DFT results

When rhombohedral K2MnU3O11 (R-3c) is calculated with hybrid DFT (HSE06), the electronic part of the relative permittivity (εel) is 4.28, the refractive index is 2.07, the Δn is 0.160, the sub-bandgap reflectance is 0.121 and the electronic polarisability is 31.1 Å³ per formula unit. We ran hybrid DFT (HSE06) on monoclinic Ca2Nb3O8 (C2/m) and found that its electronic part of the relative permittivity (εel) is 5.38, its refractive index is 2.32, its Δn is 0.680, its sub-bandgap reflectance is 0.158 and its electronic polarisability is 24.5 Å³ per formula unit.